When Al(CH₃)₃I adsorbate on Al₃Ta(110), Al-terminated is calculated with rev-vdW-DF2, the minimum bond length from adsorbed-species iodine to surface aluminum is 2.74 Å, the longest Al-C bond length in the adsorbate is 2.03 Å and the Al-I bond length of the adsorbed species is 2.87 Å.

We ran rev-vdW-DF2 on adsorbed CH₃I on Al-terminated θ-CuAl₂(001) and found that its minimum bond length from adsorbed-species iodine to surface aluminum is 2.96 Å, its longest C-H bond length in the adsorbate is 1.10 Å and its C-I bond length of the adsorbed species is 2.20 Å.

When I adatom on Al-terminated RuAl(100) is calculated with rev-vdW-DF2, the minimum bond length from adsorbed-species iodine to surface aluminum is 2.65 Å.

When TiI4 adsorbed on bare NiAl(110) (coverage 1.08 per nm², intact) is calculated with r2SCAN+rVV10 (remark: at best metastable, as a reacted form is lower in r2SCAN+rVV10), the min. d(I–Al), adsorbate I to surface Al is 2.94 Å, the min. d(I–Ni), adsorbate I to surface Ni is 2.74 Å, the min. d(Ti–Ni), adsorbate Ti to surface Ni is 2.26 Å and the largest-magnitude change in I-Ti bond length on adsorption (signed) is 0.274 Å.